DFT results

HISS gives Mo on Hf's site in monoclinic HfO2 (P21/c) (net spin 1 μB at charge +1 and 2 μB at charge 0) (remark: the host also self-traps holes; such barriers missed their lab check, and real ones can be far lower) a Marcus capture barrier (hole capture at charge 0) of 0.72 eV.
HISS predicts that the hydrogen–silver complex (Hᵢ–Ag_Si) in diamond cubic Si (total magnetization (μB): 2 for q = 0, 1 for q = -1) (remark: the spin is unsure; such barriers missed their lab check, and real ones can be far lower) has a Marcus capture barrier (electron capture at charge 0) of 0.15 eV and a Marcus capture barrier (hole capture at charge -1) of 1.04 eV.
HISS gives the hydrogen–carbon complex (Hᵢ–C_Si) in beta-Si₃N₄ (total magnetization (μB): 0 for q = +1, 1 for q = 0) (remark: one charge is never the lowest (negative U); one vibration describes it poorly; such barriers missed their lab check, and real ones can be far lower) a Marcus capture barrier (electron capture at charge +1) of 0.90 eV, a classical capture barrier from the configuration-coordinate curves (hole capture at charge 0) of 1.96 eV and a Marcus capture barrier (hole capture at charge 0) of 1.00 eV.
DFT (r2SCAN) predicts that a vacancy of Ga in wurtzite GaN (P63mc) (net spin 3 μB at charge 0 and 2 μB at charge -1) (remark: the spin is unsure; the carrier changes its orbital on the way; such barriers missed their lab check, and real ones can be far lower) has a Marcus capture barrier (electron capture at charge 0) of 0.70 eV, a classical capture barrier from the configuration-coordinate curves (hole capture at charge -1) of 0.32 eV and a Marcus capture barrier (hole capture at charge -1) of 0.27 eV.
HISS predicts that a copper substitutional on indium (Cu_In) in bixbyite In₂O₃ (Ia-3) (6-fold O-coordinated In site, mean distance 2.19 Å, total magnetic moment 2 μB for q = 0 and 1 μB for q = -1, metastable configuration for q = 0) (remark: the host also self-traps holes; such barriers missed their lab check, and real ones can be far lower) has a Marcus capture barrier (hole capture at charge -1) of 0.04 eV.
HISS predicts that Rh on Ge's site in diamond-cubic Ge (Fd-3m) (net spin 1 μB at charge 0 and 0 μB at charge -1) (remark: such barriers missed their lab check, and real ones can be far lower) has a Marcus capture barrier (electron capture at charge 0) of 0.10 eV and a Marcus capture barrier (hole capture at charge -1) of 0.17 eV.
hybrid DFT (HSE06) gives interstitial Si in alpha-quartz SiO2 (P3221) (net spin 0 μB at charge +4 and 1 μB at charge +3, in a metastable form at charge +4) (remark: one charge is never the lowest (negative U); an unsure charge correction; other motions may carry the capture; the carrier moves to other atoms on the way, and a lower barrier may exist; one vibration describes it poorly; such barriers missed their lab check, and real ones can be far lower) a Marcus capture barrier (electron capture at charge +4) of 1.17 eV.
hybrid DFT (HSE06) gives a cobalt substitutional on zirconium (Co_Zr) in monoclinic ZrO₂ (total magnetization (μB): 5 for q = +2, 4 for q = +1) (remark: the same atoms are lower as another defect; the spin is unsure; the host also self-traps holes; from an extrapolated curve; such barriers missed their lab check, and real ones can be far lower) a Marcus capture barrier (hole capture at charge +1) of 0.10 eV.
HISS gives a copper substitutional on gallium (Cu_Ga) in monoclinic Ga₂O₃ (at the Ga site with 6 O neighbors (average distance 2.00 Å), spin moment 3 μB in the +1 charge state and 2 μB in the 0 charge state) (remark: such barriers missed their lab check, and real ones can be far lower) a Marcus capture barrier (electron capture at charge +1) of 2.38 eV.
hybrid DFT (HSE06) gives tantalum in an interstitial position (Taᵢ) in 4H-SiC (total magnetization (μB): 1 for q = +2, 0 for q = +1) (remark: other motions may carry the capture; such barriers missed their lab check, and real ones can be far lower) a Marcus capture barrier (electron capture at charge +2) of 1.00 eV.
DFT (r2SCAN) predicts that a nickel substitutional on aluminum (Ni_Al) in wurtzite AlN (total magnetization (μB): 2 for q = +1, 3 for q = 0) (remark: from an extrapolated curve; such barriers missed their lab check, and real ones can be far lower) has a Marcus capture barrier (hole capture at charge 0) of 0.07 eV.
hybrid DFT (HSE06) gives an oxygen–indium divacancy (Vac_O–Vac_In) in InGaZnO₄ (P2/m) (in the cation-ordered cell, at the In site with 6 O nearest neighbours (average bond 2.19 Å) and the O site with 3 In and 1 Zn nearest neighbours (average bond 2.12 Å), spin moment 2 μB for charge +1 and 1 μB for charge 0) (remark: one charge is never the lowest (negative U); the carrier changes its orbital on the way; from an extrapolated curve; such barriers missed their lab check, and real ones can be far lower) a Marcus capture barrier (electron capture at charge +1) of 0.46 eV and a Marcus capture barrier (hole capture at charge 0) of 0.11 eV.